Calculated properties

YCl3 + AlH3 → YHCl2 + AlH2Cl (gas-phase ligand exchange) by collision-limit rate theory on PBE0-D3(BJ)//ωB97X-D3(BJ) (remark: not checked against measurements; no saddle was found, and the real rate may be far lower; the pair may be trapped as a complex) => decadic logarithm of an upper limit on the reaction rate constant in cm³ per molecule per second at 100 °C in the high-pressure limit -17.7, decadic logarithm of an upper limit on the reaction rate constant in cm³ per molecule per second at 200 °C in the high-pressure limit -15.6, decadic logarithm of an upper limit on the reaction rate constant in cm³ per molecule per second at 300 °C in the high-pressure limit -14.1, decadic logarithm of an upper limit on the reaction rate constant in cm³ per molecule per second at 400 °C in the high-pressure limit -13.1